Calculated properties

[HSE06] wurtzite GaN [P63mc], Ca on Ga's site next to Sn on Ga's site, charge +1, spin 1/2, about C1 symmetry, nucleus: Ga with 4 N at 1.92 to 1.95 Å, 1.95 Å from the atom with the most spin (remark: the isotropic part lacks core polarization): ⁶⁹Ga principal hyperfine coupling constant (smallest in magnitude) = -95.3 MHz, intermediate-magnitude principal value of the ⁶⁹Ga hyperfine tensor = -98.2 MHz, largest-magnitude principal value of the ⁶⁹Ga hyperfine tensor = -100 MHz
[HSE06] monoclinic Ga2O3, complex formed by lithium at the gallium position and lithium at the gallium position, charge -1, spin 1/2, on the Ga site with 4 O at a mean 1.84 Å and the Ga site with 4 O at a mean 1.84 Å, about C2 symmetry, nucleus: Ga with 6 O at 1.94 to 2.10 Å, 1.94 Å from the atom with the most spin, mean of 2 alike (remark: the isotropic part lacks core polarization): ⁶⁹Ga principal hyperfine coupling constant (smallest in magnitude) = -47.5 MHz, intermediate-magnitude principal value of the ⁶⁹Ga hyperfine tensor = -48.6 MHz, largest-magnitude principal value of the ⁶⁹Ga hyperfine tensor = -49.4 MHz